HfMoS3Te [P3m1] was studied in rev-vdW-DF2, where its electronic density of states near the Fermi level (within about 0.2 eV) equals 0.680 states/eV per atom, its G$_{Hill}$ equals 13.91 GPa, its Hill-averaged Young's modulus equals 37.91 GPa, its single-crystal elastic constant C11 equals 92.01 GPa, its single-crystal elastic constant C12 equals 70.45 GPa and its single-crystal elastic constant C13 equals 15.97 GPa.
Within TM, Zr$_{2}$PdAu [Fm$\bar{3}$m] is found to have an electronic density of states near the Fermi level (within about 0.2 eV) of 1.182 states/eV per atom and a mean carrier speed at the Fermi energy of 3.956 10⁵ m/s.
Within rVV10, AgGeSeS$_{2}$ [C2/m] is found to have an electronic density of states near the Fermi level (within about 0.2 eV) of 0.572 states/eV per atom, a G$_{Hill}$ of 11.88 GPa, a Hill-averaged Young's modulus of 31.50 GPa and a Poisson's ratio from the Hill-averaged bulk and shear moduli of 0.326.
IrPt$_{3}$Rh$_{4}$ [R$\bar{3}$m] (at 1.5 GPa) was studied in HSE, where its electronic density of states near the Fermi level (within about 0.2 eV) equals 1.134 states/eV per atom.
Within r²SCAN+SOC, ZrRhPdAu [Pmmm] (+0.8% uniaxial strain along [010]) is found to have an electronic density of states near the Fermi level (within about 0.2 eV) of 0.195 states/eV per atom, a mean carrier speed at the Fermi energy of 3.632 10⁵ m/s, a total energy per atom referenced to zero strain of 0.650 meV per atom and a uniaxial stress (+ tensile, − compressive) of 1.470 GPa.
Within GGA-PBEsol, TaMo$_{5}$Rh$_{2}$ [P$\bar{4}$m2] (on the lattice of TaV5Rh2) is found to have an electronic density of states near the Fermi level (within about 0.2 eV) of 1.097 states/eV per atom.
Within N12, Y2ZrIr3 [P-3m1] is found to have an electronic density of states near the Fermi level (within about 0.2 eV) of 0.658 states/eV per atom.
Hf$_{3}$VC$_{4}$ [Pm$\bar{3}$m] was studied in r²SCAN, where its electronic density of states near the Fermi level (within about 0.2 eV) equals 0.304 states/eV per atom.
Within r²SCAN, tetragonal Heusler Rh$_{2}$FeSb is found to have an electronic density of states near the Fermi level (within about 0.2 eV) of 0.531 states/eV per atom, a mean carrier speed at the Fermi energy of 4.210 10⁵ m/s, a spin polarisation near the Fermi level of -42.62 % and a largest local spin magnetic moment μ$_{spin}$ of 3.223 Bohr magnetons.
3R-niobium(IV) selenide (-0.5% uniaxial strain along [11-20]) was studied in rVV10, where its electronic density of states near the Fermi level (within about 0.2 eV) equals 0.988 states/eV per atom, its mean carrier speed at the Fermi energy equals 2.246 10⁵ m/s, its total energy per atom referenced to zero strain equals 0.198 meV per atom and its uniaxial stress (+ tensile, − compressive) equals -0.588 GPa.
Within HSE, LaCuGa$_{2}$Al [I$\bar{4}$m2] is found to have an electronic density of states near the Fermi level (within about 0.2 eV) of 0.214 states/eV per atom.
YNiB2 [Amm2] (+1.5% uniaxial strain along [100]) was studied in HSEsol, where its electronic density of states near the Fermi level (within about 0.2 eV) equals 0.348 states/eV per atom, its mean carrier speed at the Fermi energy equals 3.982 10⁵ m/s, its total energy per atom referenced to zero strain equals 1.753 meV per atom and its uniaxial stress (+ tensile, − compressive) equals 2.750 GPa.
BaZn$_{3}$Al$_{4}$ [P4/mmm] was studied in vdW-DF3-opt1, where its electronic density of states near the Fermi level (within about 0.2 eV) equals 0.352 states/eV per atom.
Within vdW-DF-cx, Cu$_{3}$Sn [I4/mmm] is found to have an electronic density of states near the Fermi level (within about 0.2 eV) of 0.243 states/eV per atom and a mean carrier speed at the Fermi energy of 9.773 10⁵ m/s.
Ag$_{2}$CuAsTe$_{4}$ [I$\bar{4}$] (-1% biaxial strain in the (110) plane) was studied in r²SCAN, where its electronic density of states near the Fermi level (within about 0.2 eV) equals 0.210 states/eV per atom, its total energy per atom referenced to zero strain equals 1.306 meV per atom and its average in-plane stress (tensile positive) equals -0.717 GPa.
Nb5TaIr2 [P-4m2] was studied in LAK, where its electronic density of states near the Fermi level (within about 0.2 eV) equals 0.451 states/eV per atom.
L12 VRh$_{3}$ (+1.5% uniaxial strain along [111], other dimensions held) was studied in rev-vdW-DF2, where its electronic density of states near the Fermi level (within about 0.2 eV) equals 0.626 states/eV per atom, its mean carrier speed at the Fermi energy equals 4.712 10⁵ m/s, its total energy per atom referenced to zero strain equals 4.921 meV per atom and its uniaxial stress (+ tensile, − compressive) equals 7.657 GPa.
Within LDA, Ni$_{3}$In$_{2}$Te$_{2}$ [R$\bar{3}$m] is found to have an electronic density of states near the Fermi level (within about 0.2 eV) of 0.542 states/eV per atom.
SrRh$_{2}$B$_{2}$N [I4/mmm] was studied in AM05, where its electronic density of states near the Fermi level (within about 0.2 eV) equals 0.263 states/eV per atom.
B2 nickel monoaluminide [Pm$\bar{3}$m] (+6.75% shear strain between [001] and [110]) was studied in MVS, where its electronic density of states near the Fermi level (within about 0.2 eV) equals 0.405 states/eV per atom and its mean carrier speed at the Fermi energy equals 7.172 10⁵ m/s.
Within GGA-PBEsol, Sr$_{3}$CuAg$_{2}$As$_{3}$ [R32] (-2% biaxial strain in the (10-10) plane) is found to have an electronic density of states near the Fermi level (within about 0.2 eV) of 0.190 states/eV per atom, a total energy per atom referenced to zero strain of 7.013 meV per atom and an average in-plane stress (tensile positive) of -2.487 GPa.
MoRu$_{3}$ [P6$_{3}$/mmc] was studied in HISS, where its electronic density of states near the Fermi level (within about 0.2 eV) equals 0.777 states/eV per atom.
Within HSE, Y$_{3}$AsTe$_{2}$ [P$\bar{3}$m1] (+1.5% biaxial strain in the (0001) plane) is found to have an electronic density of states near the Fermi level (within about 0.2 eV) of 0.396 states/eV per atom, a total energy per atom referenced to zero strain of 3.914 meV per atom and an average in-plane stress (tensile positive) of 1.491 GPa.
Within GGA-PBEsol, Ca$_{2}$AuCuP$_{2}$ [P$\bar{6}$m2] is found to have an electronic density of states near the Fermi level (within about 0.2 eV) of 0.227 states/eV per atom.
Within r²SCAN-L, CaLaAgCu [F$\bar{4}$3m] is found to have an electronic density of states near the Fermi level (within about 0.2 eV) of 0.780 states/eV per atom and a mean carrier speed at the Fermi energy of 4.125 10⁵ m/s.
Within GGA-PBEsol, HfZnBi [I4/mmm] is found to have an electronic density of states near the Fermi level (within about 0.2 eV) of 0.447 states/eV per atom.
RhPt$_{2}$Zn [P4/mmm] was studied in HSE, where its electronic density of states near the Fermi level (within about 0.2 eV) equals 0.594 states/eV per atom, its mean carrier speed at the Fermi energy equals 5.256 10⁵ m/s, its G$_{Hill}$ equals 84.19 GPa, its Hill-averaged Young's modulus equals 225.4 GPa, its single-crystal elastic constant C11 equals 301.8 GPa and its single-crystal elastic constant C12 equals 218.7 GPa.
Within HSE, YNi$_{2}$Al [P6$_{3}$/mmc] is found to have an electronic density of states near the Fermi level (within about 0.2 eV) of 0.475 states/eV per atom.
RhCu$_{3}$ [Pmmm] was studied in PBEsol+SOC, where its electronic density of states near the Fermi level (within about 0.2 eV) equals 0.872 states/eV per atom.
Within MS-PBEl, L12 TiPt$_{3}$ [Pm$\bar{3}$m] is found to have an electronic density of states near the Fermi level (within about 0.2 eV) of 0.334 states/eV per atom and a mean carrier speed at the Fermi energy of 3.034 10⁵ m/s.
V$_{4}$GaSn [P4/mmm] (on the lattice of V4GaGe) was studied in GGA-PBEsol, where its electronic density of states near the Fermi level (within about 0.2 eV) equals 0.681 states/eV per atom.
Within TPSS, CrW$_{2}$ [C2/m] is found to have an electronic density of states near the Fermi level (within about 0.2 eV) of 0.572 states/eV per atom.